Simulation summary

[DFT (PBEsol)] K2HSBr (P21/m, #11): calculated direct gap Eg,dir = 3.396 eV
[HSE06 hybrid DFT] Al3AgAs2Te2 (P-4m2, #115): a = 4.139 Å, unit cell dimension c = 12.44 Å, calculated density = 4.626 g/cc, nearest-neighbor distance averaged over all atoms = 2.556 Å, mean bond length at the As site for 4-fold coordination = 2.488 Å
[AM05] Al3Zn3Ti2 (Pmmm, #47), neutral vacancy on the Al sublattice (V_Al) (site 2 of 3), pure-element reservoirs, 32-atom supercell (remark: doubtful: it includes the strain energy of another functional's geometry): E_form = 2.34 eV
[HSE12+SOC] Ir2Y5, (001)-cut slab, thickness ~7 Å, Cu replacing the outermost Ir atoms: density of states within about 0.2 eV of the Fermi energy = 0.788 states/eV per atom
[HSE06 hybrid DFT] V2Nb2B3 (C2/m, #12): density of states within about 0.4 eV of the Fermi energy = 0.283 states/eV per atom
[HSE06 hybrid DFT] CaZnO2 (Pnma), (001) surface, 10.7 Å film: nearest-neighbor distance averaged over all atoms = 2.002 Å, distance between the top and bottom atomic planes of the slab = 9.941 Å, separation of the closest pair of atoms = 1.855 Å
[MACE-MPA-0 (machine-learned potential)] ZnCo2Si (Fm-3m, #225): polycrystalline longitudinal sound velocity = 6.345 km s⁻¹, vt (polycrystal) = 3.188 km s⁻¹, ΘD (elastic) = 475.9 K
[DFT (PBEsol)] Ni2Nb2GeSi (P4mm, #99), neutral Si-on-Ge antisite defect (Si_Ge), 24-atom supercell: density of states within about 0.4 eV of the Fermi energy = 0.700 states/eV per atom